Computed values

Compound, Symmetry, Case, Method, avg. NN distance rNN [Å], Vertical distance between the film's topmost and bottommost nuclei [Å], Shortest interatomic distance [Å]
bcc strontium(001) slab, -, 16.3 Å film, r2SCAN meta-GGA, 4.173, 14.61, 4.149
anatase hafnia(100) slab, I41/amd, 6.0 Å film, DFT (PBEsol), 1.975, 4.656, 1.918
hexagonal lanthanum chloride(0001) slab, -, 6.6 Å film, r2SCAN meta-GGA, 2.801, 4.671, 2.746
hexagonal BiAgBa(11-20) slab, P63/mmc, 4.9 Å film, r2SCAN meta-GGA, 2.978, 2.682, 2.801
cubic copper (Cu), Fm-3m, "(001) face, 7.1 Å film", DFT (PBEsol), 2.498, 5.294, 2.498
tetragonal NbHfC2(110) slab, P4/mmm, 6.8 Å film, r2SCAN meta-GGA, 2.218, 4.602, 2.101
Ba2Sb, I4/mmm, "(100) surface, 10.6 Å film", DFT (PBE), 3.523, 9.691, 3.392
ZnSnSb2, I-42d, "(110) surface, 8.9 Å film", DFT (PBEsol), 2.669, 7.278, 2.600